| Formula | Space group | Case | Method | Remark | Result |
|---|---|---|---|---|---|
| tetragonal Ru3Nb2Ca | P4/mmm, No. 123 | Mo(Nb) defect, 1 in every 8 substituted | r²SCAN+rVV10 | - | substitution energy 1.46 eV |
| trigonal Cu2Ag | P3112, No. 151 | - | MACE-MPA-0 (machine-learned potential) | - | shear modulus (Hill average) 32.85 GPa; Young's modulus (Hill average) 89.81 GPa; elastic constant C11 167.0 GPa; elastic constant C12 92.16 GPa; elastic constant C13 75.64 GPa; elastic constant C33 190.7 GPa |
| In3GaAl3P7 | Imm2 | neutral In vacancy (site 3 of 3), 28-atom cell, from the pure elements | HSE06 | doubtful: it includes the strain energy of another functional's geometry | formation energy 5.23 eV |
| monoclinic Co3IrTe8 | C2/m, No. 12 | - | rVV10 | without LO-TO splitting | highest zone-center phonon frequency 213 cm⁻¹ |
| Cs2TcBr6 | - | (110) film, about 11 Å thick (on the ordered crystal's own axes), with I for the outermost Br | PBEsol | - | density of states within about 0.2 eV of the Fermi level 1.475 states/eV per atom |
| orthorhombic AuKSe (100) surface | Cmcm, No. 63 | thickness t = 9.7 Å | HSE12s | doubtful: it includes the strain energy of another functional's geometry | surface energy 0.18 J/m² |
| CuSiO3 | Pmma, #51 | substitutional B on the Cu site, 1 of 8 replaced | r²SCAN+D3(BJ) | not the ground state | lattice constant a 8.415 Å; lattice constant b 2.802 Å; lattice constant c 4.658 Å; mean distance from the doped site to its 4 nearest neighbours 1.557 Å; change in volume per atom -2.431 % |
| orthorhombic ordered PbSe0.625S0.125Te0.25 | F222, No. 22 | - | HSE06 | - | density 8.008 g/cm³; mean distance to the nearest neighbour 3.076 Å; lattice constant a 8.807 Å; lattice constant b 12.47 Å; lattice constant c 17.67 Å; mean distance from Se to its 6 nearest neighbours 3.108 Å |
| triclinic Pb3SSe2 | P-1, No. 2 | Va(Pb)^× defect (site 3 of 4), simulation box of 24 atoms | HSE06 | - | theoretical widest gap near the Fermi level 0.923 eV; theoretical gap between filled and empty levels 0.000 eV |
| η-carbide Cr3Nb3C | - | Ta(Nb) defect, 1 in every 12 substituted | r2SCAN | - | substitution energy -0.21 eV |
| tetragonal Cu2AgSbSe4 | I-42m, No. 121 | - | r2SCAN | - | lattice constant a 5.849 Å; lattice constant c 11.30 Å |
| Ba2ZrMoO6 | I4/mmm | neutral O vacancy, 30-atom cell | PBEsol | doubtful | density of states within about 0.4 eV of the Fermi level 0.347 states/eV per atom; spin polarisation near the Fermi level 15.38 %; net spin moment of the cell 2.152 μB; largest spin moment on one atom 0.994 μB |